Calculated properties

Compound & System & Theory & Remark & Result \\
\hline
OH-terminated α-quartz SiO$_2$(0001) with 9.7 OH nm⁻² as geminal silanols & C atom (bonded to 3 H and Ga; one of 3 alike) of intact adsorbed GaMe3, coverage 0.70 per nm² & HSE06 ΔSCF on r2SCAN+rVV10 geometries & not checked against measurements & ΔE$_B$(C 1s) relative to gas-phase TMGa (C bound to 3 H and Ga) -0.87 eV \\
dimerized Si(100) (2×1) fully covered by OH/H pairs, one per dimer, with the OH groups in line along one side of the row & C atom (in a molecule with no bond to the surface; bonded to 3 H and N; one of 2 alike) of intact adsorbed SiMe3(NMe2), coverage 0.85 per nm² & HSE06 ΔSCF on r2SCAN+rVV10 geometries & not checked against measurements & ΔE$_B$(C 1s) relative to C bound to one N and 3 H in gaseous (CH3)3SiN(CH3)2 -0.78 eV \\
clean RuAl(110) surface & C atom (in C5H5Mg; bonded to H, 2 C and Mg; one of 5 alike) of reacted MgCp2 (split into C5H5Mg (on Al and Ru) and C5H5 (on Ru)), coverage 1.00 per nm² & PBEsol ΔSCF on r2SCAN+rVV10 geometries & not checked against measurements; other products may be lower; a charge-transfer final state, so the main line may lie higher & core-level C 1s binding-energy shift (relative to C bonded to H, 2 C and Mg in gaseous MgCp2, after adding the adsorbate-free surface's work function) -0.98 eV \\
hydroxylated monoclinic HfO$_2$($\bar{1}$11) surface (2.3 terminal OH/nm², 2.3 bridging OH/nm²) & C atom (bonded to O, and to Hf of the surface) of intact adsorbed CO, coverage 0.76 per nm² & r2SCAN ΔSCF on r2SCAN+rVV10 geometries & not checked against measurements; less sure, as electrons probably drifted into a level that the hole pulls down & C 1s binding energy minus that of C bonded to O in gaseous CO -2.81 eV; final-state relaxation contribution to the C 1s chemical shift from carbon bonded to oxygen in the free CO molecule -3.60 eV \\
half-monolayer (2×1) phase of O in triply coordinated sites on Mo(110) & C atom (bonded to 3 H and N; one of 3 alike) of intact adsorbed NMe3, coverage 0.89 per nm² & PBEsol ΔSCF on r2SCAN+rVV10 geometries & not checked against measurements & core-level C 1s binding-energy shift (relative to C bonded to 3 H and N in gaseous NMe3, after adding the adsorbate-free surface's work function) -0.70 eV \\
Ru(0001), with a quarter layer of O in hcp hollows (2×2) & C atom (in C7H9Ru; bonded to 3 C and Ru) of the adsorbed product of the step Ru(EtCp)2 → Ru(EtCp)* + EtCp*, coverage 0.99 per nm² & RPBE ΔSCF on r2SCAN+rVV10 geometries & not checked against measurements; the product may have lower forms & core-level C 1s binding-energy shift (relative to C bonded to 3 C and Ru in gaseous Ru(EtCp)2, after adding the adsorbate-free surface's work function) 0.00 eV \\
β-Si$_3$N$_4$ (0001) facet functionalized with OH at 6.0/nm² and NH at 6.0/nm² & C atom (in C8H25HfN4; bonded to 3 H and N; C-N 1.44 Å; one of 6 alike) of reacted Hf(NMe2)4 (turned into C8H25HfN4 (with H from the slab, on O)), coverage 0.67 per nm² & PBEsol ΔSCF on r2SCAN+rVV10 geometries & not checked against measurements; the surface is metastable, as it has a lower form; other products may be lower & C 1s binding energy shift relative to C bonded to 3 H and one N in gas-phase TDMAH -0.30 eV \\
nitrided SiO$_2$ layer on the basal faces of 4H-SiC & C atom (bonded to 2 H at 1.08 to 1.10 Å and 2 Si at 1.94 to 1.98 Å; bonded to the added H; 0.7 Å into the amorphous SiO2 from the interface at the Si face (0001) of 4H-SiC) at interstitial H (charge +1; 1.6 Å into the amorphous SiO2 from the interface at the Si face (0001) of 4H-SiC) in a stack & r2SCAN ΔSCF on HSE06 geometries & atoms' shifts narrowly missed their lab check; one small model of the interface & C 1s core-level shift (CLS) referenced to the same atom in the defect-free cell 0.45 eV \\